Computed values

HISS predicts that a-InGaZnO (In:Ga:Zn = 4:1:1) with one O atom replaced by F (oxygen site, original nearest neighbors: Zn 1.96 Å, In 2.09 Å, In 2.14 Å, In 2.20 Å) (remark: a learned potential made the glass; not checked against measurements; one site in one model) has a reaction energy of filling the O vacancy (negative if favourable) (from ½F2, charge 0 when empty and +1 when filled, Fermi level at the conduction band minimum) of -5.05 eV and a reaction energy of filling the O vacancy (negative if favourable) (from ½F2, charge +2 when empty and +1 when filled, Fermi level at the conduction band minimum) of -4.69 eV. r²SCAN with half a core hole predicts that an O atom (neighbours In at 2.09 Å (which has 4 O), In at 2.16 Å (6 O), In at 2.17 Å (6 O), In at 2.39 Å (6 O)) in amorphous InGaZnO4 cooled from the melt at 3 K/ps (undefected host, quenched structure no. 3, broadening width 1 eV, energies corrected to reproduce the experimental peak in ZnO) (remark: not checked against measurements; a learned potential made the glass) has a peak cross-section of the O K-edge absorption (1st of 3 peaks) of 0.91 Mb, a peak cross-section of the O K-edge absorption (2nd of 3 peaks) of 1.10 Mb and a peak cross-section of the O K-edge absorption (3rd of 3 peaks) of 0.44 Mb. TASK predicts that an O vacancy near the SiO2/4H-SiC(11-20) interface (z = 3.0 Å into a-SiO2 (z = 0 at interface 2), bonding neighbors: 2 Si) (remark: one site in one model; a metastable level in HSE06; the same calculation in HSE06 missed its lab check) has a transition level above valence band of 4H-SiC (+2/+1) of 0.32 eV. DFT-PBEsol gives aluminum arsenide (AlAs) (F-43m, #216) (tensile loading in the [100] direction, uniaxial stress state) (remark: not checked against measurements) an engineering tensile strain at the peak stress of 30 %. r²SCAN-D4//PBE0-D3(BJ) predicts that the gas-phase reaction SeMe(OSiMe3) → SeMe + OSiMe3 (remark: not checked against measurements) has a bond dissociation enthalpy at 298 K of 255.4 kJ/mol. DFT-HSE06 gives nitrogen vacancy (V_N) in the vicinity of the SiO2/GaN(1-100) interface (6.2 Å deep in GaN, measured from interface 2, 4-fold coordinated by Ga) (remark: one site in one model; this method missed its lab check) a mass-weighted displacement ΔQ between the charge states (+3/+1) of 7.9 amu^½ Å. r²SCAN+rVV10 gives the reaction OH* + BuPO3H2 → O2P(OH)Bu* + H2O (BuPO3H2 = butylphosphonic acid) on methylated amorphous SiO2 (a model of SiOCH), with 2.8 Si-CH3 and 1.4 OH per nm² (1.45 nm² cell) (remark: one patch of a glass that a learned potential made; the slab may have a lower form) a H-O distance at the transition state (a bond that the reaction forms) of 1.00 Å, a Si-O distance at the transition state (a bond that the reaction forms) of 1.68 Å, a O-H distance at the transition state (a bond that the reaction breaks) of 1.62 Å, a Si-O distance at the transition state (a bond that the reaction breaks) of 2.16 Å, a lower bound on the transition state's imaginary frequency of 89 cm-1 and a zero-point correction to the transition-state energy (relative to the separated reactants) of 0.08 eV. r²SCAN+rVV10 gives the reaction Cu(PMe3)2* + 2 Cl* → Cu vacancy + CuCl2(PMe3)2(g) at a top Cu atom (originally bonded to 4 Cl) on (001) CuCl2 surface (A = 1.67 nm² per surface cell) (remark: not checked against measurements; a lower magnetic state may exist; a state may be metastable; a structure isn't fully relaxed; another spin state is close in energy; includes a change of distant moments; its electronic state is in doubt) a desorption energy of the etch product of 2.26 eV. r²SCAN ΔSCF on r²SCAN+rVV10 geometries gives a surface O atom (bonded to 2 H and Hf; donating an H bond to O; 0.1 Å above the adsorbate-free surface's top heavy atom) beside reacted MeSO3H (split into CH3O3S (on Hf) and H (on O)) on hydroxylated monoclinic HfO2 (-111) facet with 2.3 terminal OH and 2.3 μ-OH groups per nm² (adsorbate coverage of 0.76 per nm²) (remark: its lab check passed, but had no case like this; other products may be lower) a core-level O 1s binding energy (from the vacuum level of the adsorbate-free surface, calibrated to one measured line) of 538.65 eV, a core-level O 1s binding-energy shift (relative to the substrate's own line) of 3.44 eV, an initial-state part of the O 1s shift (relative to the substrate's own line) of 1.60 eV and a final-state (screening) part of the O 1s shift (relative to the substrate's own line) of 1.84 eV. ωB97X-D3(BJ) gives gaseous SiH2(NH2)2⁺ (doublet, cation of: diaminosilane) a zero-point energy of 1.892 eV. ωB97M-V//ωB97X-D3(BJ) gives the gas-phase dissociation GaMe2(OSiMe3)⁻ → GaMe2⁻ + OSiMe3 (remark: not checked against measurements) a dissociation energy at 0 K of 4.01 eV. DFT-PBEsol predicts that a (110)-stacked superlattice of perovskite-structured SrTiO3 and LaScO3 (alternating 1 and 1 cation planes, zero stress) (remark: not checked against measurements) has an energy relative to 0.5 perovskite SrTiO3 + 0.5 perovskite LaScO3 of 33.3 meV per formula unit. scalar-relativistic MP2 predicts that an isolated Cd⁰–Ir⁰ atom pair (zero of energy at infinitely separated atoms, lowest electronic state obtained) (remark: not checked against measurements; lacks spin-orbit coupling, which matters here) has an interaction energy (1.1 Å apart) of 182.3 eV, an interaction energy (1.2 Å apart) of 118.1 eV, an interaction energy (1.3 Å apart) of 76.88 eV, an interaction energy (1.4 Å apart) of 49.48 eV, an interaction energy (1.5 Å apart) of 32.06 eV and an interaction energy (1.6 Å apart) of 20.53 eV. PBEsol ΔSCF on r²SCAN+rVV10 geometries predicts that a surface Ir atom (bonded to 9 Ir, and to C of the adsorbate; 0.1 Å above the adsorbate-free surface's top heavy atom) beside reacted ZnEt2 (split into C2H5Zn (on Ir) and C2H5 (on Ir)) on pristine Ir(111) (adsorbate coverage of 0.98 per nm²) (remark: its lab check passed, but had no case like this; other products may be lower) has a core-level Ir 4f7/2 binding energy (from the Fermi level, calibrated to one measured line) of 60.49 eV and a core-level Ir 4f7/2 binding-energy shift (relative to the substrate's own line) of -0.32 eV. ωB97M-V//PBE0-D3(BJ) gives gaseous Pt(triaz)2 (triaz: 1,3-diisopropyltriazenido) a ground-state spin multiplicity of 1. ωB97X-D3(BJ) gives gaseous Sn(nBu)Cl2⁺ (singlet, cation of: butyldichlorotin) a zero-point energy of 3.423 eV.